First-principles data

Within rev-vdW-DF2, interstitial F in the subsurface of ferromagnetic Co(0001) (2.1 F atoms/nm², most stable site up to 2.15 Å deep) (remark: this method missed its lab check on pure metals) is found to have an E_abs of F (gas ref. HF − 0.5 H2, exothermic negative) of 3.68 eV and an energy difference ΔE with respect to F at the surface adsorption site of 4.30 eV.

A Mg–Na defect pair (Mg_Si–Na_i) in alpha-quartz silica (P3221, trigonal) (charge 0, spin 1/2, about C1 symmetry, nucleus: Na with 6 O at 2.19 to 2.46 Å, part of the defect, 2.46 Å from the atom with the most spin) was studied in DD-PBE0 on HSE06 geometries (remark: the isotropic part lacks core polarization), where its isotropic ²³Na HFCC equals -2.92 MHz and its anisotropic HFCC b for Na-23 (A_parallel = a + 2b) equals 0.60 MHz.

Within rev-vdW-DF2, CHCC* → CH* + C2* on the N-terminated ε-TaN(10-11) surface (remark: not checked against measurements) is found to have a ΔE of reaction with adsorbates at infinite separation of -0.74 eV.

An O atom (bonded to 3 In and 1 Zn; 3.49 Å from the defect) at an O vacancy holding one H (charge -1; as H on metal; the missing O was bonded to 3 In; nearest metals In at 2.0 Å, In at 2.1 Å, In at 2.3 Å, In at 3.1 Å and In at 3.3 Å) in non-crystalline In–Ga–Zn oxide with [In]:[Ga]:[Zn] = 4:1:1 was studied in r2SCAN (remark: such values missed their lab check; a learned potential made the glass; metals trap two of the electrons, and in HSE06 such forms are almost never as stable as charge +1; includes a lasting rearrangement of the glass; the sign means little, as η is near 1), where its C_Q (e²qQ/h) of ¹⁷O equals -3.16 MHz and its asymmetry parameter η of the electric field gradient tensor equals 0.91.

Within HSE06 on r2SCAN+rVV10 geometries, Y:ZrO2 in the antipolar Pbca phase, 12.5 cation% Y, with compensating V_O on 3.12% of O sites (clamped to the polar phase's (111) plane at 0% biaxial strain, in its own lowest orientation, one quasi-random Zr28Y4O62 cell) (remark: not checked against measurements; a more distorted form of the stress-free polar phase is lower) is found to have a highest occupied state relative to that of the polar Pca2_1 film (anion alignment) of -0.07 eV and a conduction-band offset relative to the polar Pca21 film (anion-aligned) of 0.21 eV.

Within LC-ωPBE-D3(BJ)/SMD//B3LYP-D4, cleavage of Si(OH)3-SiH2PH2 at its Si-Si bond by HF2⁻ in water, as a cluster model for phosphorus-doped silicon (3 further explicit waters, etchant at 1 mol/L, associative path) (remark: this method missed its lab check) is found to have a Gibbs free energy of activation ΔG‡ at 25 °C for the greatest climb from the reactants or any previously reached minimum of 77.4 kJ mol⁻¹ and a base-10 logarithm of the per-bond Eyring rate in s⁻¹ at 25 °C and an etchant concentration of 1 mol L⁻¹ of -0.8.

Within r2SCAN ΔSCF on r2SCAN+rVV10 geometries, an N atom (in C2H6N; bonded to 2 C, and to Ga of the surface) of the adsorbed product of the step Ti(NMe2)4 → Ti(NMe2)3* + NMe2* on pristine GaAs (110) facet (coverage 0.74 per nm²) (remark: not checked against measurements; the product may have lower forms) is found to have a N 1s core-level shift (CLS) referenced to N bonded to 2 C and Ti in a free Ti(NMe2)4 molecule of -0.59 eV, an initial-state part of the N 1s shift (relative to N bonded to 2 C and Ti in gaseous Ti(NMe2)4) of 0.84 eV and a final-state (screening) part of the N 1s shift (relative to N bonded to 2 C and Ti in gaseous Ti(NMe2)4) of -1.43 eV.

gaseous HCl (name: hydrogen chloride) was studied in binary-encounter-Bethe (BEB) theory on G0W0 levels//ωB97X-D3(BJ) (remark: not checked against measurements), where its Maxwellian electron-impact ionization rate coefficient at T_e = 2 eV equals 4.9e-17 m³/s, its Maxwellian electron-impact ionization rate coefficient at T_e = 3 eV equals 5.6e-16 m³/s, its Maxwellian electron-impact ionization rate coefficient at T_e = 5 eV equals 4.4e-15 m³/s and its Maxwellian electron-impact ionization rate coefficient at T_e = 10 eV equals 2.6e-14 m³/s.

A Bi–C defect pair (Bi_Si–C_Si) in diamond cubic silicon (net spin 0 μB at charge +1 and 1 μB at charge 0) was studied in r2SCAN, where its offset ΔQ of the potential energy curve minima for charge states +1 and 0 equals 1.67 amu^½ Å and its maximum ionic displacement between the +1 and 0 charge states equals 0.26 Å.

A B–vacancy defect pair (B_Al–V_Al) in wurtzite aluminum nitride (P63mc, hexagonal) (charge -1, spin 1, about C1 symmetry, nucleus: Al with 4 N at 1.87 to 1.93 Å, 3.02 Å from the atom with the most spin) was studied in HSE06 (remark: the isotropic part lacks core polarization), where its ²⁷Al principal hyperfine constant A_ii (smallest in magnitude) equals -13.6 MHz, its intermediate-magnitude principal component of A(²⁷Al) equals -14.9 MHz and its aluminum-27 A-tensor principal value with the largest magnitude equals -15.3 MHz.

A Ga atom (in C2H6Ga; bonded to 2 C, and to 3 Al of the surface) of the adsorbed product of the step GaMe3 → GaMe2* + Me* on bare Al(111) (coverage 0.91 per nm²) was studied in r2SCAN ΔSCF on r2SCAN+rVV10 geometries (remark: its lab check passed, but had no case like this; its calibration, in a metal, may not carry over; the product may have lower forms), where its Ga 2p3/2 binding energy (referenced to the Fermi level, calibrated to one measured line) equals 1116.27 eV.

adsorbed H2O on Mo(321) with preadsorbed CH2CHCH2 at 2.7 per nm² (1.11 nm² cell) was studied in rev-vdW-DF2 (remark: the layer rearranges into a higher form than its reference, and a lower one may exist), where its Bader charge on the adsorbate (net) equals -0.09 e, its adsorption-induced work function change equals 0.01 eV and its highest-frequency harmonic mode of the adsorbate equals 3516 cm-1.

Within ωB97X-D3(BJ), gaseous CH3Si(CH3)2SiF2CH3 is found to have a μ_tot of 2.66 D.

Within HSE06, a Nb–H defect pair (Nb_Zr–H_i) in monoclinic zirconia (P21/c, monoclinic) (charge -1, spin 1/2, about C1 symmetry, nucleus: Zr with 7 O at 2.07 to 2.27 Å, 3.53 Å from the atom with the most spin) (remark: hardly checked against measurements for such a metal; the isotropic part lacks core polarization) is found to have an axial hyperfine parameter b of ⁹¹Zr (defined by A∥ = a + 2b) of 0.23 MHz.

A surface Ga atom (bonded to 3 O, and to Cl of the adsorbate; 0.1 Å below the adsorbate-free surface's top heavy atom; one of 4 alike) beside reacted SiCl4 (split into Cl2Si (on O) and 2 × Cl (on Ga)) on bare (010) β-Ga2O3 (coverage 0.73 per nm²) was studied in r2SCAN+rVV10 (remark: the surface is metastable, as it has a lower form; other products may be lower), where its minimum bond distance r_min(Ga–O) equals 1.76 Å, its maximum Ga–O bond length equals 1.88 Å and its length of the Ga-Cl bond to the adsorbed species equals 2.40 Å.

Within DD-r2SCAN, a Nb–F defect pair (Nb_Hf–F_i) in monoclinic hafnium oxide (P21/c, monoclinic) (in its lowest form at each charge) (remark: not checked against measurements) is found to have an acceptor ionization energy (0/-) of 4.32 eV, a pressure coefficient of ε(0/-1) − E_V of 19 meV/GPa and a d(E_C − E_T)/dp, 0/-1 level of -11 meV/GPa.